First-principles data

- cassiterite (SnO₂), -2.4% (110) biaxial strain: rigid-ion Morse (force field) lowest optical phonon frequency at Γ (imaginary shown as negative) 149.0 cm⁻¹
- rhombohedral BaTiO₃: PBE lowest optical phonon frequency at Γ (imaginary shown as negative) 157.3 cm⁻¹, average ε∞ 5.515, n_avg (long-wavelength limit, mean over directions) 2.348, birefringence (ne − no) -0.146; vs lab value: BaTiO3 (P4mm): electronic permittivity = 5.76 (square of refractive index); BaTiO3 (perovskite): refractive index = 2.4 (single crystal, n0); BaTiO3 (tetragonal, P4mm): size of the birefringence = 0.073 (single crystal, 293 K, average of four crystals, optically negative)
- PtPdSi (#216): PBE lowest optical phonon frequency at Γ (imaginary shown as negative) 170.8 cm⁻¹
- SiC (Pmm2): PET-MAD-S 1.6 (machine-learned potential) lowest optical phonon frequency at Γ (imaginary shown as negative) 203.5 cm⁻¹
- VO₂, sheet, in the unit cell of WO₂: PBE lowest optical phonon frequency at Γ (imaginary shown as negative) 194.9 cm⁻¹
- YSc₂N₃ (#12): LDA lowest optical phonon frequency at Γ (imaginary shown as negative) 175.5 cm⁻¹
- LaPd2As2 (I4/mmm), -1% biaxial strain in the (001) plane: PET-OMAD-S (machine-learned potential) lowest optical phonon frequency at Γ (imaginary shown as negative) 49.70 cm⁻¹
- HgPtAs2 (R3m): PET-MAD-S 1.6 (machine-learned potential) lowest optical phonon frequency at Γ (imaginary shown as negative) 25.67 cm⁻¹
- KAlNb₂O₆ (#123): MACE-MPA-0 (machine-learned potential) lowest optical phonon frequency at Γ (imaginary shown as negative) -179.9 cm⁻¹
- CdZnSe₂ (#156): PBE lowest optical phonon frequency at Γ (imaginary shown as negative) 24.34 cm⁻¹
- GeSi₃ (#160), biaxially strained by +3% in the (0001) plane, cell otherwise fixed: PBEsol lowest optical phonon frequency at Γ (imaginary shown as negative) 92.90 cm⁻¹
- GdYN₂ (#187), pressure: 5 GPa: PET-OMat-S (machine-learned potential) lowest optical phonon frequency at Γ (imaginary shown as negative) 146.4 cm⁻¹
- CuSe (#129): r2SCAN+rVV10 lowest optical phonon frequency at Γ (imaginary shown as negative) 111.5 cm⁻¹
- Ce₃ZrO₈ (#12): PBEsol lowest optical phonon frequency at Γ (imaginary shown as negative) 53.25 cm⁻¹
- CaF2-type PtAl₂, -1% (001) biaxial strain: PBEsol lowest optical phonon frequency at Γ (imaginary shown as negative) 242.0 cm⁻¹
- ScCu₂InO₄ (#164), +2% (0001) biaxial strain: r2SCAN lowest optical phonon frequency at Γ (imaginary shown as negative) 42.84 cm⁻¹
- VNiSi (F-43m): PBEsol lowest optical phonon frequency at Γ (imaginary shown as negative) 281.8 cm⁻¹
- SnGeO₄ (#65), +1% strain applied along the [100] axis: PBE lowest optical phonon frequency at Γ (imaginary shown as negative) 124.3 cm⁻¹
- WMoSe₄ (#187): PBE+D3(BJ) lowest optical phonon frequency at Γ (imaginary shown as negative) 28.46 cm⁻¹, average ε∞ 13.73, n_avg (long-wavelength limit, mean over directions) 3.705
- FeSi-type CoSi: SevenNet-0 (machine-learned potential) lowest optical phonon frequency at Γ (imaginary shown as negative) 173.3 cm⁻¹
- hcp Hf, biaxially strained by +1.5% in the (101̄0) plane, cell otherwise fixed: r2SCAN lowest optical phonon frequency at Γ (imaginary shown as negative) 76.57 cm⁻¹
- Al4PAs3 (P-43m): r2SCAN lowest optical phonon frequency at Γ (imaginary shown as negative) 108.8 cm⁻¹
- In₂GaAs₃ (#119), -1.6% (001) biaxial strain: PET-OMat-S (machine-learned potential) lowest optical phonon frequency at Γ (imaginary shown as negative) 48.86 cm⁻¹
- K₂PbSnF₆ (#123): SevenNet-0 (machine-learned potential) lowest optical phonon frequency at Γ (imaginary shown as negative) -150.2 cm⁻¹
- rhombohedral Sb₂Se₃: PBE+D3(BJ) lowest optical phonon frequency at Γ (imaginary shown as negative) 54.54 cm⁻¹
- ε-Fe, +1.5% (0001) biaxial strain: PBEsol lowest optical phonon frequency at Γ (imaginary shown as negative) 243.2 cm⁻¹
- CeYIr6B4 (P6/mmm): MACE-MPA-0 (machine-learned potential) lowest optical phonon frequency at Γ (imaginary shown as negative) 66.94 cm⁻¹
- HfSi₅N₈ (#6): PET-OMat-S (machine-learned potential) lowest optical phonon frequency at Γ (imaginary shown as negative) 40.35 cm⁻¹
- Ta₃VO₁₀ (#6): PET-MAD-S 1.6 (machine-learned potential) lowest optical phonon frequency at Γ (imaginary shown as negative) -158.1 cm⁻¹
- NbMoO5 (I4mm): CHGNet 0.3.0 (machine-learned potential) lowest optical phonon frequency at Γ (imaginary shown as negative) -144.6 cm⁻¹
- Ga₃AlP₄ (#156), +2% strain applied along the [0001] axis: PBEsol lowest optical phonon frequency at Γ (imaginary shown as negative) 63.43 cm⁻¹, average ε∞ 10.00, n_avg (long-wavelength limit, mean over directions) 3.163
- PbSi₄C₃Ge₂ (#119): GFN1-xTB (tight binding) lowest optical phonon frequency at Γ (imaginary shown as negative) 73.80 cm⁻¹